Simulation summary

hybrid DFT (HSE06) predicts that ZnSnSSe (P63mc, hexagonal) ((0001) in-plane biaxial strain of +1%, no out-of-plane cell relaxation) has a theoretical electronic band gap of 1.33 eV.
evGW0@r2SCAN gives BaInGaO4 (Imma) a theoretical electronic band gap of 3.00 eV.
DFT (PBEsol) predicts that Li2MgCdSb2 (P-4m2) has a hole eff. mass (directional harmonic avg.) of 0.164 mₑ, a GH of 25.24 GPa, a polycrystalline Young's modulus (Hill) of 62.78 GPa, an elastic stiffness c11 of 78.03 GPa and an elastic stiffness c12 of 17.67 GPa.
rVV10 gives ordered ZrBr2.5Cl0.5 (Amm2, orthorhombic) a bulk modulus B of 14 GPa.
DFT (r2SCAN) predicts that MoSi4C5 (R3m, rhombohedral) (biaxial ε∥ = +1%, (0001) plane) has a strain component in the direction normal to (0001) of -0.258 %.
SevenNet-l3i5 (machine-learned potential) predicts that La2NOCl (P3m1, trigonal) has a bulk modulus B of 55 GPa.
optB88-vdW gives SrPbTe2 (P4/mmm, tetragonal) (same cell size and shape as CaPbTe2) a bulk modulus B of 51 GPa.
r2SCAN+SOC predicts that LaMnGe (P4/nmm, tetragonal) (uniaxial strain ε = +2% along [001]) has a theoretical electronic band gap of 0.00 eV.
hybrid DFT (HSE06) predicts that AcInOSe2 (P4/nmm) (on the lattice of AcInOS2) has a theoretical electronic band gap of 1.43 eV.
DFT-LDA gives Ca2FeIr4Ge3 (P-4m2, tetragonal) an average DOS within approximately ±0.2 eV of the Fermi level of 0.600 states/eV per atom, a near-EF spin polarization of -32.70 % and a highest spin moment of any atom of 2.785 μB.
DFT (PBEsol) gives SrEu3Mg4 (P4/mmm) a bulk modulus B of 24 GPa.
GW (G0W0@HSE06) predicts that TiSn2O6 (P-31m, trigonal) has a theoretical lowest direct bandgap of 4.658 eV.